DFT results

A La atom occupying a Hf lattice site in Hf2S (dihafnium sulfide) (P6_3/mmc) (substituted fraction x = 1/16) was studied in DFT (LDA) (remark: doubtful: it includes the strain energy of another functional's geometry), where its substitution energy equals 1.59 eV.

Si substituting for C (site 2 of 2) in Ti8C3N4 (C2/m) (1 in 6) was studied in DFT-r2SCAN, where its a-axis lattice constant equals 8.634 angstrom, its b lattice parameter equals 8.657 angstrom, its unit-cell parameter c equals 6.107 angstrom, its doped-site bond distance d_avg, averaged over the 6 nearest neighbours equals 2.300 angstrom and its atomic volume change ΔΩ/Ω0 equals 4.219 %.

Within DFT-r2SCAN, Co10 In1 Ni2 Rh3 (Pm) is found to have a density of states within about 0.4 eV of the Fermi energy of 0.920 states/eV per atom, a spin polarization near the Fermi level of -65.63 %, a maximum site-projected spin moment of 2.069 μB and an energy of mixing ΔE_mix (reference states: Co5In2Ni and Co5Rh2Ni, both in space group R3m) of -50.81 meV/atom.

Within HSEsol, the (11-20) surface of YTlSeTe (P-6m2) (10.5 Å film) is found to have an E_vac − E_VBM of 4.67 eV.

Within SevenNet-l3i5+D3(BJ) (machine-learned potential), a Cl atom occupying an O lattice site (site 1 of 2) in Ca2 Na3 O6 Ta1 (Fddd) (substituted fraction x = 1/12) is found to have a substitution energy of 3.32 eV.

Within DFT-r2SCAN, a neutral F self-interstitial in Ca1 F8 Sr3 (I4/mmm) (48 atoms per supercell) is found to have a cell spin magnetic moment of 1 μB and a maximum site-projected spin moment of 0.555 μB.

A neutral S vacancy (site 6 of 7) in MgCd2Zn4S7 (Cm) (28-atom cell) was studied in mBEEF, where its calculated largest gap near EF equals 2.206 eV and its calculated gap between the highest occupied and lowest unoccupied levels equals 2.206 eV.

Within DFT-HSE06, the (100) surface of W2NiP3 (C2/m) (18.2 Å film) is found to have a density of states within about 0.2 eV of the Fermi energy of 0.336 states/eV per atom.

Al4 As1 Ga1 Sb4 (Imm2) was studied in DFT-PBEsol, where its longitudinal sound velocity vl (polycrystalline) equals 4.676 km/s, its vt (polycrystal) equals 2.637 km/s and its ΘD (elastic) equals 288.4 K.

Within DFT-PBEsol, a neutral Sb-on-In antisite in Al1 In1 P1 Sb1 (P3m1) (36-atom supercell, referenced to the pure elements) is found to have a ΔEf of 1.18 eV.

C1 Ga6 Hf10 (P-31m) was studied in DFT-r2SCAN, where its a-axis lattice constant equals 7.968 angstrom, its unit-cell parameter c equals 5.684 angstrom, its density equals 11.77 g/cm3, its mean nearest-neighbor separation equals 2.589 angstrom and its shortest interatomic distance equals 2.309 angstrom.

Within DFT-PBEsol, the (100) facet of Cu1 Fr1 O1 (Cmcm) (film thickness 9.1 Å) is found to have an E_vac − E_VBM of 2.45 eV.

Cu1 In1 La1 (P31m) was studied in DFT-HSE06, where its density of states within about 0.4 eV of the Fermi energy equals 0.518 states/eV per atom.

The (11-20) surface of Pt2Zn4AlSi (P-6m2) (6.3 Å film) was studied in EV93, where its calculated VBM–CBM gap equals 0.00 eV.

Within HISS+SOC, the (110) facet of Au1 Ca2 Ga1 (P4/mmm) (film thickness 7.6 Å) is found to have a calculated VBM–CBM gap of 0.00 eV.

Within PBEsol+D3(BJ), CaSnSeS (I-4m2) is found to have a K0 of 63 GPa.

A Sb atom occupying a S lattice site (3-fold site) in Cu1 La1 S2 (P2_1/c) (substituted fraction x = 1/16) was studied in r2SCAN+SOC (remark: doubtful: it includes the strain energy of another functional's geometry), where its substitution energy equals 2.76 eV.

Co substituting for Pd in Pt6PdAl (P4/mmm) (1 in 4) was studied in DFT-r2SCAN, where its density of states within about 0.4 eV of the Fermi energy equals 0.846 states/eV per atom, its spin polarization near the Fermi level equals -3.27 %, its cell spin magnetic moment equals 3.304 μB and its maximum site-projected spin moment equals 2.340 μB.

A Mg atom occupying a Bi lattice site (site 1 of 2) in Bi3 Se4 (R-3m) (substituted fraction x = 1/12) was studied in r2SCAN+D3(BJ), where its substitution energy equals -2.45 eV.

Hf12 Ir3 Pt1 (Fm-3) was studied in DFT-PBEsol, where its calculated VBM–CBM gap equals 0.00 eV.

Sc5Bi (Cmmm) was studied in HSEsol+SOC, where its calculated VBM–CBM gap equals 0.00 eV.

The (001) surface of Co2PtNi2 (C2/m) (12.1 Å film) was studied in EAM (force field), where its surface energy γ equals 2.49 J m-2.

Within PBEsol+D3(BJ), a neutral S monovacancy in Ag2 S2 Sn1 Te2 Zn1 (Fmm2) (32-atom supercell, referenced to the pure elements) (remark: doubtful: it includes the strain energy of another functional's geometry) is found to have a ΔEf of 2.36 eV.

Within DFT-r2SCAN, Fe4 Ga1 Hf5 (P4/mmm) (remark: doubtful) is found to have a heat of formation of -0.19 eV atom⁻¹.